Q: What does RPBE ΔSCF on r2SCAN+rVV10 geometries give for a surface Co atom (bonded to 7 Si, and to Cl of the adsorbate; 0.5 Å below the adsorbate-free surface's top heavy atom) beside reacted WCl5 (split into Cl2W (on Co and Si), 2 × Cl (on Si) and Cl (on Co and Si)) on bare CoSi2(111), ending in a Si-Co-Si trilayer (coverage 0.91 per nm²) (remark: its lab check passed, but had no case like this; other products may be lower)?
A: The Co 2p3/2 binding energy shift relative to the substrate peak is -0.21 eV.

Q: What does PBEsol ΔSCF on r2SCAN+rVV10 geometries give for a surface Co atom (bonded to 9 Co, and to N of the adsorbate; 0.2 Å above the adsorbate-free surface's top heavy atom; one of 2 alike) beside the adsorbed product of the step SiMe3* → SiMe2* + Me* (earlier: SiMe3(NMe2) dissociates at its bond to NMe2) on bare Co(0001) slab (adsorbed at an areal density of 1.19/nm²) (remark: its lab check passed, but had no case like this; the product may have lower forms; about the mean of a spin-split line)?
A: The Co 2p3/2 binding energy shift relative to the substrate peak is -0.11 eV.